First-principles data

When the neutral point defect V(Al) in Al2Sc3YN6 (space group P2/m) (24-atom supercell) is calculated with HISS, the calculated energy of the lowest unoccupied state relative to the highest occupied state is 0.762 eV, the total spin magnetic moment of the cell is 3 Bohr magnetons and the maximum site-projected spin moment is 0.653 Bohr magnetons.

We ran r²SCAN on the Pb5Se4Te (0 0 1) surface (space group Immm) (thickness t = 10.9 Å) and found that its average nearest-neighbor distance is 2.970 angstrom, its distance between the top and bottom atomic planes of the slab is 8.857 angstrom and its shortest interatomic distance is 2.924 angstrom.

When the IrY2Si2 (0 1 0) surface (space group C2/m) (thickness t = 4.2 Å) is calculated with PBEsol, the surface energy per unit area is 1.80 J/m^2.

We ran r²SCAN on the point defect Mn(Si) (site 1 of 7) in 21R-carborundum (space group R3m) (Mn doping level: 14.3%) and found that its a is 3.082 angstrom, its lattice parameter c is 53.47 angstrom, its average distance from the dopant site to its 4 nearest neighbors is 1.951 angstrom and its change in average atomic volume is 1.367 %.

When a (0 1 0) slab of dialuminum tritelluride (Al2Te3) (space group Cc) (thickness t = 19.0 Å) is calculated with HSE06, the average nearest-neighbor distance is 2.578 angstrom, the distance between the top and bottom atomic planes of the slab is 17.52 angstrom and the shortest interatomic distance is 2.511 angstrom.

We ran HSEsol on the (010) surface of YHf5N6 (space group C2/m) (14.5 Å film) and found that its calculated band gap is 0.00 eV.

We ran PET-OMAD-S (machine-learned potential) on the (10-10) surface of NiAs-type CoS (space group P63/mmc) (5.7 Å film) and found that its surface energy per unit area is 0.44 J/m^2.

We ran GAM on the Yb2OS2 (0 1 0) surface (space group P2_1/c) (thickness t = 10.0 Å) (remark: 4f levels left out) and found that its electron affinity χ is 3.39 eV.

We ran r²SCAN on Ni4Pd (space group I4/mmm) and found that its compression modulus is 207 GPa.

When the LuLiTe2 (11-20) surface (space group P-3m1) (thickness t = 6.3 Å) is calculated with PBEsol, the IP is 5.06 eV.

When the neutral point defect V(Sr) in SrKBr3 (space group R-3) (30 atoms per supercell, pure elements as reference) is calculated with r²SCAN, the formation enthalpy is 8.35 eV.

When the CoRh4 (11-20) surface (space group R-3m) (thickness t = 5.3 Å) is calculated with r²SCAN, the surface energy per unit area is 2.47 J/m^2.